Computed values

trigonal VNiSbO6 (P-31c, No. 163) / r²SCAN+U shifted to the HSE06 gap / calculated optical absorption onset relative to E_g 0.06 eV / E_onset (direct absorption, α = 10/μm) 2.79 eV / optical absorption coefficient for vertical transitions at a wavelength of 589 nm 0.00 per μm / photovoltaic efficiency limit of a 0.5 μm film from direct optical transitions 10.4 %
trigonal CaBaLi2P2 (P-3m1, No. 164) / r²SCAN shifted to the HSE06 gap / calculated optical absorption onset relative to E_g 0.39 eV / E_onset (direct absorption, α = 10/μm) 2.35 eV / optical absorption coefficient for vertical transitions at a wavelength of 589 nm 3.3 per μm / photovoltaic efficiency limit of a 0.5 μm film from direct optical transitions 19.7 %
rhombohedral PaOI (R-3m, No. 166) / r²SCAN+rVV10 shifted to the HSE06 gap / calculated optical absorption onset relative to E_g 0.05 eV / E_onset (direct absorption, α = 10/μm) 0.88 eV / optical absorption coefficient for vertical transitions at a wavelength of 589 nm 34 per μm / photovoltaic efficiency limit of a 0.5 μm film from direct optical transitions 23.2 %
triclinic TiMn2LiO6 (P1, No. 1) / r²SCAN+U shifted to the HSE06 gap / calculated optical absorption onset relative to E_g 0.41 eV / E_onset (direct absorption, α = 10/μm) 2.51 eV / optical absorption coefficient for vertical transitions at a wavelength of 589 nm 3.1 per μm / photovoltaic efficiency limit of a 0.5 μm film from direct optical transitions 17.9 %
monoclinic BaAs (C2/m, No. 12) / r²SCAN+rVV10 shifted to the HSE06 gap / calculated optical absorption onset relative to E_g 0.37 eV / E_onset (direct absorption, α = 10/μm) 1.51 eV / optical absorption coefficient for vertical transitions at a wavelength of 589 nm 15 per μm / photovoltaic efficiency limit of a 0.5 μm film from direct optical transitions 9.8 %
rhombohedral Sc3Mn3Se8 (R-3m, No. 166) / r²SCAN shifted to the HSE06 gap / calculated optical absorption onset relative to E_g 0.25 eV / E_onset (direct absorption, α = 10/μm) 0.83 eV / optical absorption coefficient for vertical transitions at a wavelength of 589 nm 11 per μm / photovoltaic efficiency limit of a 0.5 μm film from direct optical transitions 13.1 %
orthorhombic Fe4O3F5 (Imm2, No. 44) / r²SCAN+U shifted to the HSE06 gap / calculated optical absorption onset relative to E_g 0.01 eV / E_onset (direct absorption, α = 10/μm) 1.58 eV / optical absorption coefficient for vertical transitions at a wavelength of 589 nm 0.10 per μm / photovoltaic efficiency limit of a 0.5 μm film from direct optical transitions 15.2 %
triclinic V2FeAgO7 (P-1, No. 2) / r²SCAN+U shifted to the HSE06 gap / calculated optical absorption onset relative to E_g 0.09 eV / E_onset (direct absorption, α = 10/μm) 3.66 eV / optical absorption coefficient for vertical transitions at a wavelength of 589 nm 0.00 per μm / photovoltaic efficiency limit of a 0.5 μm film from direct optical transitions 7.4 %
MnSn5Se6 (C2/m) / r²SCAN+rVV10 shifted to the HSE06 gap / calculated optical absorption onset relative to E_g 0.27 eV / E_onset (direct absorption, α = 10/μm) 1.27 eV / optical absorption coefficient for vertical transitions at a wavelength of 589 nm 68 per μm / photovoltaic efficiency limit of a 0.5 μm film from direct optical transitions 8.7 %
monoclinic ZrAuKS3 (P21/m, No. 11) / r²SCAN shifted to the HSE06 gap / calculated optical absorption onset relative to E_g 0.04 eV / E_onset (direct absorption, α = 10/μm) 0.69 eV / optical absorption coefficient for vertical transitions at a wavelength of 589 nm 15 per μm / photovoltaic efficiency limit of a 0.5 μm film from direct optical transitions 14.6 %
Mg2V3O8 (C2/m) / r²SCAN+U shifted to the HSE06 gap / calculated optical absorption onset relative to E_g 0.49 eV / E_onset (direct absorption, α = 10/μm) 2.91 eV / optical absorption coefficient for vertical transitions at a wavelength of 589 nm 0.00 per μm / photovoltaic efficiency limit of a 0.5 μm film from direct optical transitions 8.0 %
monoclinic C20H10O2 (C2/c, No. 15) / r²SCAN+rVV10 shifted to the HSE06 gap / calculated optical absorption onset relative to E_g 0.00 eV / E_onset (direct absorption, α = 10/μm) 2.55 eV / optical absorption coefficient for vertical transitions at a wavelength of 589 nm 0.00 per μm / photovoltaic efficiency limit of a 0.5 μm film from direct optical transitions 10.0 %
orthorhombic Bi2Te3 (Pnma, No. 62) / r²SCAN shifted to the HSE06 gap + SOC / calculated optical absorption onset relative to E_g 0.02 eV / E_onset (direct absorption, α = 10/μm) 0.82 eV / optical absorption coefficient for vertical transitions at a wavelength of 589 nm 72 per μm / photovoltaic efficiency limit of a 0.5 μm film from direct optical transitions 11.5 %
monoclinic MgBiNaS3 (P21/m, No. 11) / r²SCAN shifted to the HSE06 gap / calculated optical absorption onset relative to E_g 0.23 eV / E_onset (direct absorption, α = 10/μm) 3.13 eV / optical absorption coefficient for vertical transitions at a wavelength of 589 nm 0.00 per μm / photovoltaic efficiency limit of a 0.5 μm film from direct optical transitions 10.1 %
Ca2BiAt (R-3m) / r²SCAN+rVV10 shifted to the HSE06 gap / calculated optical absorption onset relative to E_g 0.20 eV / E_onset (direct absorption, α = 10/μm) 2.15 eV / optical absorption coefficient for vertical transitions at a wavelength of 589 nm 8.7 per μm / photovoltaic efficiency limit of a 0.5 μm film from direct optical transitions 26.6 %
LiAsSe2 (Cc) / r²SCAN shifted to the HSE06 gap / calculated optical absorption onset relative to E_g 0.09 eV / E_onset (direct absorption, α = 10/μm) 1.74 eV / optical absorption coefficient for vertical transitions at a wavelength of 589 nm 19 per μm / photovoltaic efficiency limit of a 0.5 μm film from direct optical transitions 30.0 %
tetragonal Fe4Te3S (P4mm, No. 99) / r²SCAN+rVV10 shifted to the HSE06 gap / calculated optical absorption onset relative to E_g 0.02 eV / E_onset (direct absorption, α = 10/μm) 1.88 eV / optical absorption coefficient for vertical transitions at a wavelength of 589 nm 26 per μm / photovoltaic efficiency limit of a 0.5 μm film from direct optical transitions 27.7 %
LaInS2 (R3m) / r²SCAN+rVV10 shifted to the HSE06 gap / calculated optical absorption onset relative to E_g 0.66 eV / E_onset (direct absorption, α = 10/μm) 2.68 eV / optical absorption coefficient for vertical transitions at a wavelength of 589 nm 0.00 per μm / photovoltaic efficiency limit of a 0.5 μm film from direct optical transitions 7.4 %
tetragonal GaPSe4 (P-42c, No. 112) / r²SCAN+rVV10 shifted to the HSE06 gap / calculated optical absorption onset relative to E_g 0.59 eV / E_onset (direct absorption, α = 10/μm) 3.08 eV / optical absorption coefficient for vertical transitions at a wavelength of 589 nm 0.00 per μm / photovoltaic efficiency limit of a 0.5 μm film from direct optical transitions 5.3 %
rhombohedral IrY6O12 (R-3, No. 148) / r²SCAN shifted to the HSE06 gap / calculated optical absorption onset relative to E_g 0.12 eV / E_onset (direct absorption, α = 10/μm) 2.43 eV / optical absorption coefficient for vertical transitions at a wavelength of 589 nm 0.00 per μm / photovoltaic efficiency limit of a 0.5 μm film from direct optical transitions 15.6 %
LiPd2O4 (Imma) / r²SCAN shifted to the HSE06 gap / calculated optical absorption onset relative to E_g 0.31 eV / E_onset (direct absorption, α = 10/μm) 2.55 eV / optical absorption coefficient for vertical transitions at a wavelength of 589 nm 0.00 per μm / photovoltaic efficiency limit of a 0.5 μm film from direct optical transitions 13.3 %
monoclinic SrNbP2O8 (C2/m, No. 12) / r²SCAN shifted to the HSE06 gap / calculated optical absorption onset relative to E_g 0.11 eV / E_onset (direct absorption, α = 10/μm) 3.52 eV / optical absorption coefficient for vertical transitions at a wavelength of 589 nm 0.00 per μm / photovoltaic efficiency limit of a 0.5 μm film from direct optical transitions 4.9 %
monoclinic Ba6Si2HBr3 (C2/m, No. 12) / r²SCAN+rVV10 shifted to the HSE06 gap / calculated optical absorption onset relative to E_g 0.17 eV / E_onset (direct absorption, α = 10/μm) 1.30 eV / optical absorption coefficient for vertical transitions at a wavelength of 589 nm 27 per μm / photovoltaic efficiency limit of a 0.5 μm film from direct optical transitions 11.1 %
Tl2DyHoSe4 (P2/m) / r²SCAN+rVV10 shifted to the HSE06 gap (remark: 4f levels left out) / calculated optical absorption onset relative to E_g 1.24 eV / E_onset (direct absorption, α = 10/μm) 3.45 eV / optical absorption coefficient for vertical transitions at a wavelength of 589 nm 0.00 per μm / photovoltaic efficiency limit of a 0.5 μm film from direct optical transitions 3.2 %
RbMoCl6 (Cm) / r²SCAN+U+rVV10 shifted to the HSE06 gap / calculated optical absorption onset relative to E_g 0.46 eV / E_onset (direct absorption, α = 10/μm) 2.16 eV / optical absorption coefficient for vertical transitions at a wavelength of 589 nm 5.8 per μm / photovoltaic efficiency limit of a 0.5 μm film from direct optical transitions 21.5 %
monoclinic CeK2SbSe4 (P2/m, No. 10) / r²SCAN+rVV10 shifted to the HSE06 gap / calculated optical absorption onset relative to E_g 1.23 eV / E_onset (direct absorption, α = 10/μm) 3.78 eV / optical absorption coefficient for vertical transitions at a wavelength of 589 nm 0.71 per μm / photovoltaic efficiency limit of a 0.5 μm film from direct optical transitions 10.4 %
triclinic Ti2Rb5F12 (P1, No. 1) / r²SCAN+U shifted to the HSE06 gap / calculated optical absorption onset relative to E_g 4.76 eV / E_onset (direct absorption, α = 10/μm) 7.17 eV / optical absorption coefficient for vertical transitions at a wavelength of 589 nm 0.00 per μm / photovoltaic efficiency limit of a 0.5 μm film from direct optical transitions 1.2 %
tetragonal SnMgRb2Te4 (I-42m, No. 121) / r²SCAN+rVV10 shifted to the HSE06 gap / calculated optical absorption onset relative to E_g 0.71 eV / E_onset (direct absorption, α = 10/μm) 2.67 eV / optical absorption coefficient for vertical transitions at a wavelength of 589 nm 0.012 per μm / photovoltaic efficiency limit of a 0.5 μm film from direct optical transitions 9.9 %
scheelite-type AgIO4 / r²SCAN shifted to the HSE06 gap / calculated optical absorption onset relative to E_g 0.47 eV / E_onset (direct absorption, α = 10/μm) 3.00 eV / optical absorption coefficient for vertical transitions at a wavelength of 589 nm 0.67 per μm / photovoltaic efficiency limit of a 0.5 μm film from direct optical transitions 15.0 %
monoclinic I2Cl (C2, No. 5) / r²SCAN+rVV10 shifted to the HSE06 gap / calculated optical absorption onset relative to E_g 0.18 eV / E_onset (direct absorption, α = 10/μm) 2.58 eV / optical absorption coefficient for vertical transitions at a wavelength of 589 nm 0.00 per μm / photovoltaic efficiency limit of a 0.5 μm film from direct optical transitions 12.6 %
monoclinic C10H10N8 (P21/c, No. 14) / r²SCAN+rVV10 shifted to the HSE06 gap / calculated optical absorption onset relative to E_g 0.03 eV / E_onset (direct absorption, α = 10/μm) 2.19 eV / optical absorption coefficient for vertical transitions at a wavelength of 589 nm 0.00 per μm / photovoltaic efficiency limit of a 0.5 μm film from direct optical transitions 19.2 %
CuInS2 (R3m) / r²SCAN shifted to the HSE06 gap / calculated optical absorption onset relative to E_g 0.12 eV / E_onset (direct absorption, α = 10/μm) 2.32 eV / optical absorption coefficient for vertical transitions at a wavelength of 589 nm 7.2 per μm / photovoltaic efficiency limit of a 0.5 μm film from direct optical transitions 28.7 %